RPBE on r2SCAN+rVV10 geometries gives a shorted capacitor of polar (Pca21) HfO2 (001) between W(110) electrodes (8 cation planes thick, bcc W strained to fit the film, abrupt single-domain model, polarization counted from cubic fluorite, with 1/2 O added and 1/2 H added for each outermost cation at its top interface, polarized away from the top interface) (remark: the same calculation in HSE06 missed its lab check) a Schottky barrier for electrons ΦBn (P away from the contact) of 1.88 eV, an electron injection barrier at the electrode to which the polarization points of 2.19 eV, a hole SBH at the interface on the tail side of the polarization vector of 2.69 eV and a hole barrier Φh at the interface with positive bound polarization charge of 2.38 eV.
TASK on r2SCAN geometries gives Si-doped GaAlAs2 (P-4m2, 3.12% of As sites substituted, 6.8×10²⁰ cm⁻³) (ordered alloy, periodic array of neutral dopants, at the undoped r2SCAN lattice, no spin-orbit coupling) (remark: the same calculation in HSE06 missed its lab check) a hole optical effective mass of 0.504 m_0 and a bare plasma energy of 1.37 eV.
DD-PBE0 on HSE06 geometries predicts that Cd on Ge's site in rutile GeO2 (P42/mnm) (charge 0, spin 1, about D2h symmetry, nucleus: O with 2 Ge at 1.84 Å and 1 Cd at 2.04 Å, 2.04 Å from the atom with the most spin, mean of 2 alike) has a Fermi contact hyperfine coupling a_iso of ¹⁷O of -31.5 MHz, an anisotropic part b of the ¹⁷O hyperfine interaction (A∥ = a_iso + 2b) of -17.8 MHz, a CQ(¹⁷O) of 9.08 MHz and a N↑ − N↓ in the atom's Voronoi cell of 0.202 electrons.
DFT-PBEsol predicts that the band of the N-H stretch of hydrogen-bonded NH bonded to two Si (one mode per cell) at the reacting site after the step O-H* + Hf(NMe2)4 → O-Hf(NMe2)3* + HNMe2 on β-Si3N4(0001) with surface densities of 6.0 nm⁻² for OH and 6.0 nm⁻² for NH (1.5 nm² cell) (remark: the product may have lower forms) has a ⟨d⟩ of the stretching bonds of 1.028 Å.